formula  system  functional  remark  result
amorphous In-Ga-O with In:Ga = 2:1  In atom (bonded to 7 O; to 6 O without the defect; 3.49 Å from the defect) at interstitial H (charge -1; as a hydroxyl; nearest metals In at 2.6 Å, In at 2.6 Å, In at 2.6 Å, Ga at 2.8 Å and In at 2.9 Å)  r²SCAN  such values missed their lab check, which had only other elements; a learned potential made the glass; it may ionize in a larger cell; metals trap two of the electrons, and in HSE06 such forms are almost never as stable as charge +1  quadrupole coupling constant C_Q of ¹¹⁵In -247 MHz; quadrupolar asymmetry 0.72
amorphous In-Ga-O with In:Ga = 1:1  In atom (bonded to 5 O; 3.98 Å from the defect) at an O vacancy with one H 3.7 Å away (charge -1; as H on metal; the missing O was bonded to 1 In and 2 Ga; the metals nearest to the vacant site are In at 1.5 Å, In at 2.0 Å, In at 2.4 Å, In at 3.3 Å and Ga at 3.3 Å)  LAK on r2SCAN geometries  such values missed their lab check, which had only other elements; a learned potential made the glass; it may ionize in a larger cell; metals trap two of the electrons, and in HSE06 such forms are almost never as stable as charge +1  quadrupole coupling constant C_Q of ¹¹⁵In -202 MHz
amorphous indium gallium zinc oxide with an atomic ratio of In:Ga:Zn = 10:1:1  In atom (bonded to 6 O; 2.76 Å from the defect) at interstitial H (charge -1; as a hydroxyl; nearest metals In at 2.7 Å, In at 2.8 Å, Zn at 2.9 Å, In at 3.2 Å and In at 3.3 Å)  HSE06 on r2SCAN geometries  such values missed their lab check, which had only other elements; a learned potential made the glass; it may ionize in a larger cell; metals trap two of the electrons, and in HSE06 such forms are almost never as stable as charge +1  quadrupole coupling constant C_Q of ¹¹⁵In 265 MHz
amorphous indium gallium zinc oxide with an atomic ratio of In:Ga:Zn = 3:1:1  In atom (with a share of the trapped electrons; neighbours O at 2.08, 2.26 and 2.45 Å; H at 2.03 Å; nearest metal Ga at 2.71 Å; 1.5 Å from the defect) at an O vacancy with one H 2.7 Å away (charge -1; as H on metal; the missing O was bonded to 2 In and 1 Ga; the metals nearest to the vacant site are In at 1.5 Å, Ga at 1.7 Å, In at 2.9 Å, Zn at 3.2 Å and In at 3.3 Å)  LAK on r2SCAN geometries  such values missed their lab check, which had only other elements; a learned potential made the glass; metals trap two of the electrons, and in HSE06 such forms are almost never as stable as charge +1; includes a lasting rearrangement of the glass  quadrupole coupling constant C_Q of ¹¹⁵In -514 MHz; quadrupolar asymmetry 0.42
amorphous In-Ga oxide (In:Ga = 3:1)  In atom (bonded to 6 O; to 7 O without the defect; 2.64 Å from the defect) at interstitial H (charge -1; as a hydroxyl; nearest metals In at 2.5 Å, In at 2.6 Å, In at 2.8 Å, In at 3.0 Å and In at 3.3 Å)  HSE06 on r2SCAN geometries  such values missed their lab check, which had only other elements; a learned potential made the glass; it may ionize in a larger cell; metals trap two of the electrons, and in HSE06 such forms are almost never as stable as charge +1  quadrupole coupling constant C_Q of ¹¹⁵In 88 MHz
amorphous In-Ga oxide (In:Ga = 1:2)  In atom (bonded to 5 O at 2.09 to 2.22 Å), defect-free, quenched sample 8  r2SCAN with semicore states  such values missed their lab check, which had only other elements; a learned potential made the glass  quadrupole coupling constant C_Q of ¹¹⁵In -212 MHz
amorphous In-Zn-O with In:Zn = 1:1  In atom (bonded to 6 O; 3.93 Å from the defect) at an O vacancy (charge +2; the missing O was bonded to 1 In and 2 Zn; nearest metals Zn at 2.0 Å, In at 2.1 Å, Zn at 2.4 Å, Zn at 3.4 Å and Zn at 3.4 Å)  r²SCAN  such values missed their lab check, which had only other elements; a learned potential made the glass; includes a lasting rearrangement of the glass; the sign means little, as η is near 1  quadrupole coupling constant C_Q of ¹¹⁵In 114 MHz; quadrupolar asymmetry 0.99
amorphous indium gallium zinc oxide with an atomic ratio of In:Ga:Zn = 2:1:1  In atom (bonded to 6 O; 3.82 Å from the defect) at interstitial H (charge -1; as a hydroxyl; nearest metals Ga at 2.2 Å, Zn at 2.3 Å, In at 2.4 Å, In at 3.0 Å and In at 3.0 Å)  HSE06 on r2SCAN geometries  such values missed their lab check, which had only other elements; a learned potential made the glass; it may ionize in a larger cell; metals trap two of the electrons, and in HSE06 such forms are almost never as stable as charge +1  quadrupole coupling constant C_Q of ¹¹⁵In -141 MHz
amorphous In-Zn-O with In:Zn = 2:1  In atom (bonded to 5 O at 2.08 to 2.22 Å), defect-free, quenched sample 5  LAK on r2SCAN geometries  such values missed their lab check, which had only other elements; a learned potential made the glass  quadrupole coupling constant C_Q of ¹¹⁵In 122 MHz
amorphous In2O3  In atom (bonded to 6 O; 3.41 Å from the defect) at an O vacancy (charge 0; the missing O was bonded to 4 In; nearest metals In at 2.0 Å, In at 2.1 Å, In at 2.3 Å, In at 2.8 Å and In at 3.4 Å)  LAK on r2SCAN geometries  such values missed their lab check, which had only other elements; a learned potential made the glass; the structure isn't a minimum in HSE06; it may ionize in a larger cell  quadrupole coupling constant C_Q of ¹¹⁵In -178 MHz
amorphous indium gallium zinc oxide with an atomic ratio of In:Ga:Zn = 4:1:1  In atom (bonded to 5 O at 2.02 to 2.36 Å), defect-free, quenched sample 6  LAK on r2SCAN geometries  such values missed their lab check, which had only other elements; a learned potential made the glass; the sign means little, as η is near 1  quadrupole coupling constant C_Q of ¹¹⁵In -249 MHz
amorphous indium gallium zinc oxide with an atomic ratio of In:Ga:Zn = 1:4:1  In atom (bonded to 5 O; to 6 O without the defect; 2.60 Å from the defect) at an O vacancy (charge +2; the missing O was bonded to 1 In, 1 Ga and 1 Zn; nearest metals Ga at 2.4 Å, Zn at 2.6 Å, In at 2.6 Å, Ga at 2.8 Å and Ga at 2.9 Å)  r²SCAN  such values missed their lab check, which had only other elements; a learned potential made the glass; the sign means little, as η is near 1  quadrupole coupling constant C_Q of ¹¹⁵In -193 MHz; quadrupolar asymmetry 0.93